DFT results

| crystal | case | theory | remark | transition level above valence band of monoclinic HfO2 (+3/+2) [eV] | transition level above valence band of monoclinic HfO2 (+2/+1) [eV] |
|---|---|---|---|---|---|
| V_O–H complex near the m-HfO<sub>2</sub>(001)/a-SiO<sub>2</sub> interface | 5.9 Å from interface 1, on the monoclinic HfO<sub>2</sub> side | HISS | one site in one model; a metastable level in HSE06; the passivant doesn't stay bonded at the defect; its depth differs with its charge; the same calculation in HSE06 missed its lab check | 4.03 | 1.56 |